Q: What does r2SCAN ΔSCF on r2SCAN+rVV10 geometries give for an S atom (bonded to H and C, and to Zr of the surface; donating an H bond to O) of intact adsorbed BuSH on clean monoclinic ZrO$_2$($\bar{1}$11) slab (coverage = 0.75/nm2) (remark: its lab check passed, but had no case like this; at best metastable, as a reacted form is lower)?
A: The S 2p3/2 BE (vs. E$_{vac}$ of the adsorbate-free surface, one-point calibration to experiment) is 168.31 eV.

Q: What does r2SCAN ΔSCF on r2SCAN+rVV10 geometries give for an S atom (bonded to O and 2 Cl) of intact adsorbed SOCl2 on amorphous HfO$_2$ with a surface OH density of 6.7 nm⁻² (coverage = 0.84/nm2) (remark: its lab check passed, but had no case like this; one small patch, and a learned potential made the glass; at best metastable, as a reacted form is lower; less sure, as electrons probably drifted into a level that the hole pulls down)?
A: The S 2p3/2 BE (vs. E$_{vac}$ of the adsorbate-free surface, one-point calibration to experiment) is 172.37 eV.